compound  system  functional  remark  log10 of the rate constant of crossing the barrier in s⁻¹ (from the adsorbed state, 800 °C)  log10 of the rate constant of crossing the barrier in s⁻¹ (from the adsorbed state, 1000 °C)
otherwise saturated H/Si(001)-(2×1) surface  reaction Si2Cl6(g) → Si2Cl5* + Cl* (dissociative adsorption) at the two atoms of one dimer (bare Si and bare Si), 2.36 nm² cell  transition-state theory on rev-vdW-DF2//r²SCAN+rVV10  r2SCAN+rVV10 missed its lab check on barriers  11.3  11.4